Task: estimate the transition-state theory on optB88-vdW//r2SCAN+rVV10 result for pyrrole adsorbed on model SiOCH: methylated a-SiO2, 2.8 Si-CH3 nm⁻², 1.4 OH nm⁻² (1.45 nm² periodic slab, gas held at 10 Pa) (remark: not checked against measurements; one patch of a glass that a learned potential made; the slab may have a lower form).
Answer: common logarithm of the fraction of sites occupied by the intact molecule at equilibrium at 250 °C, disregarding reactions -5.0